When the second intermediate in the aqueous cleavage of the Ge-Ge bond of Ge(GeH3)(OH)F-GeH3 (a cluster model of germanium) by HF2⁻ (3 further explicit waters, etchant at 1 mol/L, associative path; at this point: with the bond broken and a new group on the center) is calculated with B3LYP-D4/C-PCM, the Ge-Ge distance (bond to the leaving group) is 4.142 Å.
When the third transition state in the aqueous cleavage of the Ge-Ge bond of Ge(OGeH3)2(GeH3)-GeH3 (a cluster model of germanium under its native oxide) by OH⁻ (3 further explicit waters, etchant at 1 mol/L, associative path; at this point: H transfer) is calculated with B3LYP-D4/C-PCM, the Ge-Ge distance (bond to the leaving group) is 4.109 Å and the magnitude of the imaginary frequency is 1394 cm-1.
We ran B3LYP-D4/C-PCM on the second transition state in the aqueous oxidation of the Ge-Ge bond of Ge(OH)3-GeH3 (a cluster model of germanium) by H2O2 with F⁻ (3 further explicit waters, etchant at 1 mol/L, its parts already together, multistep oxidation; at this point: Ge-O forms, Ge-Ge breaks, O-O breaks and 2 H transfers) and found that its Ge-Ge distance (bond to the leaving group) is 2.602 Å and its magnitude of the imaginary frequency is 505 cm-1.